compound & space group & case & method & remark & result \\
\hline
triclinic NaCuZr2F11 & P-1, no. 2 & neutral Va_F defect (site 5 of 6), 30-atom supercell & HSE06 & doubtful & calculated largest spacing between adjacent energy levels near the Fermi level 2.648 eV \\
Zn5IrPd10 & Immm & - & PET-MAD-S 1.6 (machine-learned potential) & - & K0 151 GPa \\
monoclinic GaAl4As4Sb & C2, no. 5 & - & r2SCAN & - & me* 0.19 m0 \\
LiCuAl2Se4 & I-42m & - & RS-DDH & - & calculated largest spacing between adjacent energy levels near the Fermi level 2.658 eV; calculated HOMO-LUMO energy gap ΔEHL 2.658 eV \\
tetragonal Rh2Pt9Au & P4/mmm, no. 123 & neutral Au_Pt defect (site 3 of 4), 24-atom supercell & PBEsol & - & mean density of states in a window of roughly ±0.4 eV centred on EF 1.459 states/eV per atom \\
orthorhombic U4SbPN4 & Cmmm, no. 65 & - & SevenNet-l3i5 (machine-learned potential) & - & mean atomic volume 17.5 A^3/atom \\
BaCuCoF6 & C2 & (100) surface, 11.2 Å film & r2SCAN & doubtful: it includes the strain energy of another functional's geometry & surface energy γ 0.44 J/m² \\
Mg8Rh2Au & C2/m & - & HSE06 & - & calculated bandgap 0.00 eV \\
orthorhombic HfAs & Cmcm, no. 63 & - & r2SCAN & - & mean density of states in a window of roughly ±0.4 eV centred on EF 0.395 states/eV per atom \\
orthorhombic Cu3SbS4 & Pmn2_1, no. 31 & Ta_Sb defect, 1/4 substitution & HSE06 & - & mean density of states in a window of roughly ±0.4 eV centred on EF 0.013 states/eV per atom \\
monoclinic HfSn3S6Se2 & Pm, no. 6 & neutral Va_Sn defect (next to 6 S), pure-element reservoirs, 24-atom supercell & optB86b-vdW & doubtful: it includes the strain energy of another functional's geometry & formation enthalpy 3.16 eV \\
tetragonal Mg2LaPt2 & I4/mmm, no. 139 & - & r2SCAN & - & lattice parameter a 4.122 Å; c lattice constant 12.44 Å; theoretical density 9.077 g/cm³; average nearest-neighbor distance 2.803 Å; minimum nearest-neighbour distance 2.698 Å \\
B11 TiAu & P4/nmm & Ag substituting for Ti, 1 in 16 & PBEsol & - & mean density of states in a window of roughly ±0.4 eV centred on EF 0.718 states/eV per atom \\
Bi2Sb2STe5 & P2/m & - & PET-OMat-S+D3(BJ) (machine-learned potential) & - & K0 39 GPa \\
hexagonal MgRh6SiAs3 & P-6m2, no. 187 & - & PET-OMAD-S (machine-learned potential) & - & single-crystal elastic constant C44 56.31 GPa; ν (Hill average) 0.353 \\
Sn2BiSbSe5 & Cm & (010) surface, 11.7 Å film & rVV10 & - & IP 4.68 eV \\